{"compound": "stannite Cu₂ZnSiTe₄", "method": "r²SCAN", "remark": "without LO-TO splitting", "highest Γ-point phonon frequency [cm^-1]": 347}
{"compound": "SrMgNBr", "space_group": "R3̄m", "method": "GGA-PBEsol", "static k value": 17}